r²SCAN+rVV10 run on bare Ru(0001), reaction Co(CO)3(NO) → Co(CO)3* + NO*, 1.01 nm² cell (remark: not checked against measurements) finished: ΔE_rxn (separated reactants → adsorbed products) = -4.30 eV
r²SCAN+rVV10 run on AlN(0001), with NH2 on three in four of the top Al atoms and NH3 on the rest, carrying the product of Mo(PhEt)2 → Mo(PhEt)* + PhEt, H2 adsorbed, 1.00 nm² cell (remark: not checked against measurements; its electronic state is in doubt; the polar slab has an unscreened field; the precursor's own reaction is doubtful) finished: ΔE_ads for the molecularly adsorbed state (negative = stable) = -0.08 eV
rev-vdW-DF2//r²SCAN+rVV10 run on a-Al2O3 surface covered with fluorine at 7.2 atoms/nm², reaction Ru(EtCp)2 → Ru(EtCp)* + EtCp* (Ru(EtCp)2 = bis(ethylcyclopentadienyl)ruthenium), surface cell area 1.11 nm² (remark: r2SCAN+rVV10 missed its lab check on barriers; an unconfirmed saddle; crowded by its periodic images; one patch of a glass that a learned potential made; the saddle may be that of another motion; the slab has a lower form) finished: activation barrier from the adsorbed state = 3.51 eV, E_TS relative to the separated reactants = 2.37 eV
r²SCAN+rVV10 run on clean (100)-oriented TiN surface, reaction CoCp2 → C10H9Co* + H* (by C-H scission, with the H going to the surface's N; CoCp2 = bis(cyclopentadienyl)cobalt), surface cell area 1.16 nm² finished: d_TS(H–N) of the bond formed in the reaction = 1.26 angstrom, d_TS(C–H) of the bond cleaved in the reaction = 1.51 angstrom, minimum possible magnitude of the transition state's imaginary frequency = 1244 1/cm